Simulation summary

Within r2SCAN+rVV10, Ge2Sb2TeI5 (P3m1, no. 156) is found to have a crystal density of 5.36 g/cm3, a decomposition energy ΔEd (compound minus competing phases) of 17 meV per atom and an atomisation energy per atom of 2.60 eV atom⁻¹.

Within r2SCAN+rVV10, CoTe (P6_3/mmc, no. 194) is found to have a crystal density of 8.45 g/cm3, a decomposition energy ΔEd (compound minus competing phases) of 83 meV per atom, an atomisation energy per atom of 3.81 eV atom⁻¹ and a DOS(EF) of 0.31 per eV per atom. Experiment gives it a density of 8.77 g/cm³ (B8).

IrCoMnSi (P4/nmm, no. 129) was studied in r²SCAN, where its maximum local moment m_max equals 3.41 μ_B, its saturation magnetization equals 1.19 T, its abs(P(EF)) equals 100 % and its magnetic energy difference ΔE = E_other − EFM (lowest-energy other order) equals 82 meV per magnetic atom.

CaZrN2 (R-3m) (no spin) was studied in r²SCAN, where its computed lowest direct bandgap equals 1.48 eV.